Simulation summary

r2SCAN gives TbNiC<sub>2</sub> [Amm2] an average QTAIM atomic volume of Tb of 14.9 Å³, an average QTAIM atomic volume of Ni of 12.4 Å³ and an average QTAIM atomic volume of C of 10.7 Å³.
r2SCAN predicts that SrIr<sub>3</sub>Zn<sub>2</sub> [P6/mmm] has a 400–700 nm absorption cross section per volume of a sphere in water in the small-particle limit of 19 μm²/μm³ and a 700–1350 nm absorption cross section per volume of a sphere in water in the small-particle limit of 3.0 μm²/μm³.